Simulation summary

Formula	Case	Theory	Remark	Result
interstitial O in amorphous In-Ga-Zn-O with an In:Ga:Zn atomic ratio of 5:1:6	site that relaxes to a peroxide ion in charge state 0, with one O bonded to two Zn at 1.97 and 1.99 Å and the second O to two In at 2.15 and 2.24 Å, EF = E_CBM, μ referenced to ½O₂	r2SCAN meta-GGA	a learned potential made the glass; not checked against measurements, and a related check on crystals missed; one site in one model; includes a lasting rearrangement of the glass	ΔEf (charge -2) -0.19 eV
germanium monovacancy near the interface of GeO₂ with the (001) face of germanium	in Ge, 2.1 Å from interface 1, site coordinated by 4 Ge, EF at the Ge VBM, chemical potential referenced to Ge	HSE06 hybrid DFT	one site in one model; includes a wider rearrangement of the stack; its rebonding leaves an atom further out short of a bond; not converged with the cell's size; not checked against measurements	ΔEf, charge state -4 4.48 eV
CH₃CCH₂ on Al-terminated Ni₂Al₃(101̄1)	-	r2SCAN+rVV10//rev-vdW-DF2	the same calculation in rev-vdW-DF2 missed its lab check	formation energy referenced to gas-phase CH₄ and H₂ 2.34 eV
interstitial O near the interface of HfO2/SiO2 on Si0.5Ge0.5(001) strained to Si	0.1 Å into the amorphous SiO2 from interface 1, the upper (001) face of Si0.5Ge0.5 against SiO2, bonded to 2 Si at charge 0, bonded to 2 Si at charge -2, Fermi level at the VBM of Si0.5Ge0.5, against O2 molecules	HISS	one site in one model; the defect moves or rebonds away from this site; not checked against measurements	ΔEf, charge state -2 -0.67 eV